cubic Pd4MgAl3 in Im-3m; DFT-r2SCAN (remark: doubtful); energy of mixing from PdAl and PdMg in the Pm-3m structure: -23.43 meV/atom
Pd2MgAl in P4/mmm; DFT-r2SCAN (remark: doubtful: the cell and its end members may not have kept one structure); energy of mixing from PdAl and PdMg in the Pm-3m structure: -24.89 meV/atom